Zn2CdS3 [Cmc21], (1 0 0) surface plane, d_slab = 17.8 Å by r²SCAN => mean distance to the nearest neighbour 2.340 Å, distance between the film's outermost nuclei 16.19 Å, shortest distance between two atoms 2.239 Å